Simulation summary

r2SCAN+rVV10 run on Na3Li3Sb2 in P-4m2, (101) surface (remark: may be polar) finished: surface energy σ = 0.51 J m-2